crystal; system; theory; remark; result
Si-CH3-terminated amorphous SiO2 (4.1 groups per nm²); reaction RuO4 → RuO4* (with its Ru=O added across a bond of the surface's Si, which opens), 1.45 nm² surface unit cell; r²SCAN+rVV10; "may include the release of crowding strain; one patch of a glass that a learned potential made; the slab may have a lower form"; "length of the new Ru-O bond in the product 1.94 Å; length of the new O-Si bond in the product 1.63 Å"
Cu2O(100) surface bearing 5.6 bridging OH groups per nm², representing the native oxide of copper; reaction Ru(acac)2(CO)2 → Ru(acac)(CO)2* + acac* (Ru(acac)2(CO)2 = bis(acetylacetonato)dicarbonylruthenium), 1.43 nm² surface unit cell; r²SCAN+rVV10; -; "length of the new Ru-O bond in the product 2.11 Å; length of the new O-Cu bond in the product 2.17 Å"